{"formula": "Ca2ZnIn", "sg": "P4/mmm", "xc": "r2SCAN", "absorption cross section per unit volume of a small sphere in water from 400 to 700 nm [μm²/μm³]": 26, "absorption cross section per unit volume of a small sphere in water from 700 to 1350 nm [μm²/μm³]": 7.1}
{"formula": "BaRu2Ga9", "sg": "P6/mmm", "xc": "r2SCAN", "average volume per atom [Å³/atom]": 19.0}
{"formula": "Y2MgRh4Ga3", "sg": "P-4m2", "xc": "r2SCAN", "Y-site Vzz [×10²¹ V/m²]": 1.39, "yttrium electric field gradient (EFG) asymmetry parameter": 0.24, "Mg-site Vzz [×10²¹ V/m²]": 0.20, "magnesium electric field gradient (EFG) asymmetry parameter": 0.00, "modulus of the magnesium nuclear quadrupole coupling e²Qq/h [MHz]": 0.963, "highest nuclear quadrupole resonance frequency of magnesium [MHz]": 0.289}
{"formula": "K2SnI2Cl2", "sg": "C2/m", "xc": "r2SCAN+rVV10", "average Bader volume per K atom [Å3]": 22.3, "average Bader volume per Sn atom [Å3]": 24.0, "average Bader volume per I atom [Å3]": 53.1, "average Bader volume per Cl atom [Å3]": 36.7}
{"formula": "BeGeAsP", "sg": "Cc", "xc": "GW (G0W0 from r2SCAN)", "calculated Eg (direct) [eV]": 1.93, "quasiparticle residue at the top of the valence band": 0.78, "quasi-particle pole strength at the conduction band bottom": 0.79, "calculated SOC-corrected band gap [eV]": 1.54, "calculated min. direct gap (incl. SOC) [eV]": 1.88}
{"formula": "Zr6CuSe2", "sg": "P-62m", "xc": "r2SCAN", "bulk modulus [GPa]": 124}
{"formula": "LaNiCuZn", "sg": "R3m", "xc": "r2SCAN", "elastic tensor component C11 [GPa]": 141, "elastic tensor component C12 [GPa]": 67.5, "elastic tensor component C13 [GPa]": 53.5, "elastic tensor component C33 [GPa]": 114, "elastic tensor component C44 [GPa]": 18.0, "elastic tensor component C14 [GPa]": -4.3}
{"formula": "Ba2Ir3SbO12", "sg": "C2", "xc": "r2SCAN shifted to the HSE06 gap", "calculated offset of the absorption onset above the band gap [eV]": 0.12, "photon energy hν at the 10 per micron onset of direct absorption [eV]": 1.54, "direct absorption coefficient at 589 nm [per μm]": 49, "theoretical maximum power conversion efficiency of a 0.5 μm thick solar cell from direct absorption [%]": 29.9}
{"formula": "Nb5Ga2Sn", "sg": "Fmmm", "xc": "r2SCAN", "absorption cross section per unit volume of a small sphere in water from 400 to 700 nm [μm²/μm³]": 12, "absorption cross section per unit volume of a small sphere in water from 700 to 1350 nm [μm²/μm³]": 4.6}
{"formula": "MgCdMnTe3", "sg": "P3m1", "xc": "r2SCAN+rVV10", "average volume per atom [Å³/atom]": 33.0}
{"formula": "Cs2NaIrH6", "sg": "P-3m1", "xc": "r2SCAN shifted to the HSE06 gap", "photon energy hν at the 1 per micron onset of direct absorption [eV]": 4.42, "calculated offset of the absorption onset above the band gap [eV]": 0.54, "photon energy hν at the 10 per micron onset of direct absorption [eV]": 5.27, "direct absorption coefficient at 589 nm [per μm]": 0.00, "theoretical maximum power conversion efficiency of a 0.5 μm thick solar cell from direct absorption [%]": 0.0}
{"formula": "C13H12N4O9S", "sg": "P-1", "xc": "r2SCAN+rVV10", "⟨q_Bader⟩(C) [e]": 0.25, "⟨q_Bader⟩(H) [e]": 0.33, "⟨q_Bader⟩(O) [e]": -0.94, "⟨q_Bader⟩(N) [e]": -0.49, "⟨q_Bader⟩(S) [e]": 3.21}
{"formula": "IrPdPt", "sg": "C2/m", "xc": "r2SCAN", "ε′(633 nm)": -29, "imaginary part of the dielectric function at 633 nm": 30}
{"formula": "CuSeF", "sg": "P2/m", "xc": "r2SCAN", "Se-site Vzz [×10²¹ V/m²]": 36.5, "selenium electric field gradient (EFG) asymmetry parameter": 0.02, "F-site Vzz [×10²¹ V/m²]": -8.67, "fluorine electric field gradient (EFG) asymmetry parameter": 0.64}
{"formula": "Ti2Mn2Rh2GaAl", "sg": "P-4m2", "xc": "r2SCAN", "elastic tensor component C11 [GPa]": 277, "elastic tensor component C12 [GPa]": 46.8, "elastic tensor component C13 [GPa]": 123, "elastic tensor component C33 [GPa]": 212, "elastic tensor component C44 [GPa]": 101, "elastic tensor component C66 [GPa]": 12.7}
{"formula": "C26H34Cl4NOPPd", "sg": "P1", "xc": "r2SCAN+rVV10", "N-site Vzz [×10²¹ V/m²]": 3.83, "nitrogen electric field gradient (EFG) asymmetry parameter": 0.30, "modulus of the nitrogen nuclear quadrupole coupling e²Qq/h [MHz]": 1.89, "highest nuclear quadrupole resonance frequency of nitrogen [MHz]": 1.56, "P-site Vzz [×10²¹ V/m²]": 4.61, "phosphorus electric field gradient (EFG) asymmetry parameter": 0.98}
{"formula": "Ag2CuS2", "sg": "Immm", "xc": "r2SCAN", "ε2 at 3 eV excluding the intraband (Drude) term": 4.1, "ε2 at 5 eV excluding the intraband (Drude) term": 6.5}
{"formula": "KCe2CuSe4", "sg": "Cmcm", "xc": "r2SCAN+rVV10", "average volume per atom [Å³/atom]": 27.7}
{"formula": "CaLa2Mg3", "sg": "P4/mmm", "xc": "r2SCAN", "reflectance at 450 nm [%]": 56, "reflectance at 550 nm [%]": 59, "reflectance at 633 nm [%]": 61, "reflectance at 650 nm [%]": 60}
{"formula": "SrLaMg2", "sg": "Fm-3m", "xc": "r2SCAN", "⟨q_Bader⟩(Sr) [e]": 1.16, "⟨q_Bader⟩(La) [e]": 0.60, "⟨q_Bader⟩(Mg) [e]": -0.88}
{"formula": "BaCuCrF7", "sg": "Cc", "xc": "r2SCAN+U", "on-site magnetic moment m_Cu [μ_B]": -0.80, "on-site magnetic moment m_Cr [μ_B]": 2.36}
{"formula": "La2SiP", "sg": "Cmcm", "xc": "r2SCAN+rVV10", "color coordinate L*": 67, "a* value": 1, "b* coordinate in CIELAB colour space": 1, "C* value in CIELAB color space": 2}
{"formula": "SrMgCd2F8", "sg": "P2/m", "xc": "r2SCAN", "formation energy per atom [eV atom⁻¹]": -3.19}
{"formula": "Hf4Cr2In5", "sg": "P2/m", "xc": "r2SCAN", "DOS at the Fermi level [per eV per atom]": 0.35}
{"formula": "plutonium(III) oxysulfide (Pu2O2S)", "sg": "P-3m1", "xc": "r2SCAN", "O-site Vzz [×10²¹ V/m²]": -0.86, "oxygen electric field gradient (EFG) asymmetry parameter": 0.42, "modulus of the oxygen nuclear quadrupole coupling e²Qq/h [MHz]": 0.535, "highest nuclear quadrupole resonance frequency of oxygen [MHz]": 0.155, "S-site Vzz [×10²¹ V/m²]": 2.19, "sulfur electric field gradient (EFG) asymmetry parameter": 0.01}
{"formula": "RhPdBi2", "sg": "P-3m1", "xc": "r2SCAN", "color coordinate L*": 82, "a* value": 2, "b* coordinate in CIELAB colour space": 7, "C* value in CIELAB color space": 7}
{"formula": "Ni6CuAl5", "sg": "Immm", "xc": "r2SCAN", "formation energy per atom [eV atom⁻¹]": -0.57}
{"formula": "VPdPt2", "sg": "P4/mmm", "xc": "r2SCAN", "reflectance at 450 nm [%]": 69, "reflectance at 550 nm [%]": 69, "reflectance at 633 nm [%]": 62, "reflectance at 650 nm [%]": 62}
{"formula": "C4H12CuN10O2", "sg": "P21/c", "xc": "r2SCAN+rVV10", "on-site magnetic moment m_Cu [μ_B]": 0.66}
{"formula": "HfZrSnN", "sg": "P-6m2", "xc": "r2SCAN", "n(Sn 5p) per atom summed over filled states": 2.7, "mean energy of the filled tin 5p states measured from the Fermi level [eV]": -3.65, "n(N 2p) per atom summed over filled states": 4.0, "mean energy of the filled nitrogen 2p states measured from the Fermi level [eV]": -5.79}
{"formula": "LaSc2Au4Al", "sg": "R-3m", "xc": "r2SCAN", "formation energy per atom [eV atom⁻¹]": -0.78}
{"formula": "Sc2VNi9", "sg": "P4/mmm", "xc": "r2SCAN", "Sc-site Vzz [×10²¹ V/m²]": -0.02, "V-site Vzz [×10²¹ V/m²]": -0.70, "vanadium electric field gradient (EFG) asymmetry parameter": 0.00, "modulus of the vanadium nuclear quadrupole coupling e²Qq/h [MHz]": 0.878, "highest nuclear quadrupole resonance frequency of vanadium [MHz]": 0.188}